{"compound": "amorphous InGaZnO4 cooled from the melt at 3 K/ps", "system": "Zn atom (neighbours O at 1.93, 1.95 and 2.03 Å; H at 1.65 Å; nearest metal Zn at 2.54 Å; 1.65 Å from the defect) at an O vacancy holding two H (charge 0; as two H on metals; the missing O was bonded to 1 In, 1 Ga and 1 Zn; nearest metals Zn at 2.1 Å, In at 2.1 Å, Zn at 2.7 Å, Ga at 3.0 Å and Ga at 3.1 Å)", "method": "LAK on r2SCAN geometries", "remark": "such values missed their lab check; a learned potential made the glass", "QCC C_Q for Zn-67 [MHz]": -14.1, "EFG asymmetry parameter η": 0.69}
{"compound": "In-Ga-Zn oxide (amorphous, 2:1:2 metal atomic ratio)", "system": "Zn atom (bonded to 4 O; 3.14 Å from the defect) at an O vacancy holding one H (charge +1; as H on metal; the missing O was bonded to 2 In, 1 Ga and 1 Zn; nearest metals Zn at 1.9 Å, In at 2.2 Å, Ga at 2.4 Å, In at 2.6 Å and Zn at 3.1 Å)", "method": "LAK on r2SCAN geometries", "remark": "such values missed their lab check; a learned potential made the glass", "QCC C_Q for Zn-67 [MHz]": 19.0}